r²SCAN run on NiMnSi2 (space group P21, monoclinic) finished: net magnetic moment μ = 0.00 μB/atom